Calculated properties

According to DFT (PBE), the (010) facet of YCoC2 (No. 38) (9.0-Å-thick slab) has a work function φ of 4.13 eV.
According to DFT (PBE), the (100) facet of eta2-AlCu (6.0-Å-thick slab) has a work function φ of 4.28 eV.
According to revPBE, a sheet of Mo2TeSe3 (remark: doubtful) has a work function φ of 4.54 eV.
At the r2SCAN meta-GGA level, the (10-10) surface of HfOs2 (P63/mmc) (4.5 Å film) shows a work function φ of 4.05 eV.
According to DFT (PBE), the (010) facet of Ta2W3 (No. 69) (9.1-Å-thick slab) has a work function φ of 4.79 eV.
At the DFT (PBE) level, a (100) film of NiGe (about 8 Å thick, with Al for the outermost Ge) shows a work function φ of 4.21 eV.
According to rev-vdW-DF2, the (100) facet of NbAs (No. 109) (3.4-Å-thick slab) has a work function φ of 5.03 eV.
At the DFT (PBE) level, the (110) facet of ordered RuGe0.5Si0.5 (No. 123) (8.3-Å-thick slab) shows a work function φ of 4.82 eV.
At the DFT (PBE) level, the (001) facet of Li2AgSn2 (No. 141) (5.0-Å-thick slab) shows a work function φ of 3.28 eV.
At the DFT (PBEsol) level, a (11-20) film of TaN (about 10 Å thick) shows a work function φ of 4.50 eV.
According to r2SCAN meta-GGA, a neutral Ta monovacancy in a sheet of TaWSe4 (cell size N_atoms = 36) has a work function φ of 5.46 eV.
According to PBE+D3(BJ), a slab cut parallel to the (110) plane of AgCl (≈10 Å thick, Ag → Au substitution at the outermost Ag sites) (remark: doubtful) has a work function φ of 5.77 eV.
At the r2SCAN+D3(BJ) level, a 2D form of alpha-AgF2 (No. 61) (layer count 2) shows a work function φ of 7.11 eV.
According to DFT (PBEsol), the (001) facet of Fe2CoO3 (No. 139) (12.6-Å-thick slab) has a work function φ of 4.04 eV.
At the DFT (PBEsol) level, the (101) facet of PtPb4 (No. 125) (4.4-Å-thick slab) shows a work function φ of 3.87 eV.
At the r2SCAN meta-GGA level, the (11-20) facet of FeNiCu (No. 156) (6.2-Å-thick slab) shows a work function φ of 4.23 eV.